DFT results

Calculations on CH3CH2OH on CO/Ir(111) at a precoverage of 7.8 CO/nm² (surface cell area 1.03 nm²) with rev-vdW-DF2 (remark: the layer rearranges into a higher form than its reference, and a lower one may exist) yield a shortest bond from adsorbate O to surface Ir of 2.27 Å, a longest C-H bond length within the adsorbate of 1.11 Å, a C-C bond length within the adsorbate of 1.51 Å, a C-O bond length within the adsorbate of 1.46 Å and a O-H bond length within the adsorbate of 0.98 Å.